First-principles data

| formula | symmetry | case | functional | remark | result |
|---|---|---|---|---|---|
| distorted form of the adsorbate-free c-TaN(100) surface | - | C atom (bonded to 3 H and Al, and to Ta of the surface) of intact adsorbed AlMe2Cl, coverage 0.65 × 10¹⁴ cm⁻² | r2SCAN+rVV10 | the thin slab distorts; the surface is metastable, as it has a lower form | C–H bond length 1.10 Å; C–Al bond length 2.01 Å; r(C_ads–Ta_surf) 2.61 Å; vertical offset Δz from the highest non-H atom of the pre-adsorption surface 2.0 Å |
| the reaction Cu(iPr-amd)* + H* → Cu* + HiPr-amd* on Al/Cu-terminated θ-CuAl2(101) | - | HiPr-amd: N,N'-diisopropylacetamidine, iPr-amd: N,N'-diisopropylacetamidinate | harmonic transition-state theory on rev-vdW-DF2 | this method missed its lab check on barriers | 200 °C forward rate constant per site at unit coverages, log10(k/s⁻¹) -0.9; 300 °C forward rate constant per site at unit coverages, log10(k/s⁻¹) 1.6; 400 °C forward rate constant per site at unit coverages, log10(k/s⁻¹) 3.4; log10 of the reverse rate constant in s⁻¹ at 300 °C, per site at unit coverages 5.3 |
| transition state for the gas-phase protolysis reaction RuOF3I + HI → RuOF2I2 + HF | - | on the singlet surface | ωB97X-D3(BJ) | - | r(H–F) for the bond being formed 1.46 Å; H–F Mayer bond order (forming bond) 0.16 |
| non-crystalline Ta2O5 with 4.7 surface OH per nm² | - | reaction O-AlEt2* + H2O → O-AlEt(OH)* + C2H6 (co-reactant's ligand exchange; following O-H* + AlEt3 → O-AlEt2* + C2H6; the grafted Al is bonded to one O and one OH of the surface), 1.27 nm² simulation cell | HSE06-D3(BJ)//r2SCAN+rVV10 | not checked against measurements; one patch of a glass that a learned potential made | ΔE_ads before reaction (negative if bound) -0.82 eV; energy of reaction between isolated reactants and isolated products -1.34 eV; reaction energy from separated reactants to adsorbed products, before desorption -1.75 eV; desorption energy of the gaseous product 0.42 eV |
| monolayer of NbOI2-type NbOClBr (Cl and Br on alternate bridges, with the metals paired across Cl) | - | lowest form kept from a search in a 1×2 cell, on the polar form's lattice, space group Pm | r2SCAN+rVV10 | not checked against measurements; only roughly relaxed, and may have returned to the polar or another known form | E − E_polar 4 meV per 8-atom cell; magnitude of the dipole potential step across it 0.00 V; vertical centre-to-centre distance between the highest and lowest atoms 3.91 Å |
| HfSiO4 | I41/amd | Al on Si's site next to Al on Si's site, charge -1, spin 1/2, about Cs symmetry, nucleus: Al with 4 O at 1.70 to 1.81 Å, part of the defect, 1.81 Å from the atom with the most spin | PBEsol on HSE06 geometries | this charge is never the stable one | Voronoi spin population of the atom -0.005 electrons |
| MoO2Cl2 on clean Ni(100) | - | molecularly adsorbed at 1.04 per nm² | r2SCAN+rVV10 | at best metastable, as a reacted form is lower in r2SCAN+rVV10 | deformation energy of the surface 0.29 eV; adsorbate strain energy (distortion/interaction analysis) 1.82 eV; interaction energy of the strained adsorbate and surface in the distortion/interaction analysis -5.17 eV; adsorption energy contribution from nonlocal vdW correlation -0.58 eV; change in vibrational zero-point energy (ZPE) due to adsorption -0.01 eV; highest harmonic ν̃ of the adsorbate 710 cm-1 |
| ZnSe (F-43m) with Al on 1.56% of the Zn sites (3.4×10²⁰ cm⁻³) | - | periodic array of neutral dopants, at the undoped r2SCAN lattice, no spin-orbit coupling | LAK on r2SCAN geometries | not checked against measurements | band velocity at the Fermi surface normalized to the undoped band's (corrected for the dopant array's band folding) 1; spectral weight of the unfolded band at the Fermi surface 98 %; contribution of aluminum orbitals to the band on the Fermi surface (FS) 1.6 %; fraction of the band on the replaced host atom prior to doping, at the Fermi surface 0.7 % |
| diffusion of the interstitial F along the coincidence interface of Si-terminated NiSi2(111) with Ti-terminated TiN(111) | - | 7:12 lattice match, 10.9° rotation, strains of -2.8% and -2.8% in TiN | r²SCAN | this method missed its lab check; an idealized interface | migration barrier along [-101] 1.90 eV; migration barrier along [1-21] 1.90 eV; lowest-direction migration energy relative to bulk 0.93 eV; migration barrier in the easiest direction minus the bulk's, plus the segregation energy -1.66 eV |
| initially clean Ge(100)-p(2×2) (asymmetric dimers) with 15.6 F/nm² added | - | recoil ejection of F from the surface, outermost F atom with 1 F-Ge bond to the surface, 6.694 eV recoil along the outward surface normal, 1.28 nm² cell, 0 K, single trajectory | r2SCAN molecular dynamics | - | F_restoring on F at t = 6.74 fs 3.48 eV/Å; F_restoring on F at t = 14.52 fs 3.15 eV/Å; F_restoring on F at t = 23.94 fs 2.00 eV/Å; F_restoring on F at t = 35.11 fs 1.06 eV/Å; F_restoring on F at t = 47.77 fs 0.58 eV/Å; F_restoring on F at t = 63.93 fs 0.35 eV/Å |
| hydroxylated h-La2O3(0001) (10.0 OH nm⁻²) | - | band of the O-H stretch of weakly hydrogen-bonded OH bonded to three La (the lower in wavenumber of 2 such; one mode per cell) at the reacting site before the step O-H* + O-HfCl3* → (O)2HfCl2* + HCl (earlier: HfCl4 binds at O-H and loses Cl as HCl), slab model with a cell area of 1.2 nm² | PBEsol | not checked against measurements; one of several forms of this termination; rough, from few k-points | IR intensity per cell summed over both in-plane directions 280 km/mol |
| nitrogen-containing SiO2 on the (001) surface of silicon | - | N atom (bonded to 3 Si at 1.73 to 1.83 Å; 3.2 Å from the defect's centre; 0.3 Å into the amorphous SiO2 from the interface) at a Si dangling bond (backed by three Si) with N in place of the Si (charge 0; 1.8 Å into the Si from the interface) in a stack | HSE06 | one small model of the interface | ground-state N partial charge from intrinsic atomic orbitals -1.09 e |
| an In dangling bond (backed by two P and one O) near the interface of Al2O3 on In-terminated InP(001) | - | 0.5 Å into the InP from interface 1, the upper cation-terminated (001) face of InP against Al2O3, total charge 0, reaction: In• + HCl → In-Cl + H | LC-ωPBE | one path at one site in one model; the released atom ends up bonded, not free; a higher saddle may be missing; not checked against measurements | apparent activation energy relative to the separated neutral dangling bond and gas-phase HCl 0.95 eV |
| the aqueous cleavage of the Si-O bond of Si(CF3)(OH)2-OSiH3 (a cluster model of a low-k film or a silane's monolayer) by water | - | 3 further explicit waters, in pure water, associative path | ωB97M-V/C-PCM//B3LYP-D4 | this method missed its lab check; the change with temperature is unreliable | log₁₀(k_TST/s⁻¹) per bond (pure H₂O, 80 °C) 3.8; log₁₀(k_TST/s⁻¹) per bond (pure H₂O, 160 °C) 3.6 |
| encounter complex of Pt(CH3)2 and PH3 en route to the oxidative-addition product PtH(CH3)2(PH2) in the gas phase | - | multiplicity: singlet | r2SCAN-D4//ωB97X-D3(BJ) | not checked against measurements; strong spin-orbit coupling is left out | enthalpy relative to the separated reactants at 298 K -125.0 kJ mol⁻¹ |
| α-cristobalite SiO2(101) with 4.9 single silanols per nm² | - | band of the Hf-O stretch of OH bonded to Hf (mixed with the bend of OH bonded to Hf; the 3rd highest in wavenumber of 3 such; 2 modes per cell) at the reacting site before the step Hf-O-H* + AlMe3 → Hf-O-AlMe2* + CH4 (earlier: HfCl4 binds at O-H and loses Cl as HCl, then H2O replaces the grafted group's Cl with OH, releasing HCl (three times)), 1.6 nm² cell | PBEsol | such values missed their lab check in r2SCAN+rVV10 | mean harmonic wavenumber weighted by IR intensity 531 cm-1 |